Calculated properties

## gaseous C2H5, name: ethyl radical
binary-encounter-Bethe (BEB) theory on G0W0 levels//ωB97X-D3(BJ) results
remark: not checked against measurements
⟨σ_ion v⟩ for Maxwellian electrons at kT_e = 2 eV: 1.8e-16 m³/s
⟨σ_ion v⟩ for Maxwellian electrons at kT_e = 3 eV: 1.3e-15 m³/s
⟨σ_ion v⟩ for Maxwellian electrons at kT_e = 5 eV: 7.9e-15 m³/s
⟨σ_ion v⟩ for Maxwellian electrons at kT_e = 10 eV: 4.2e-14 m³/s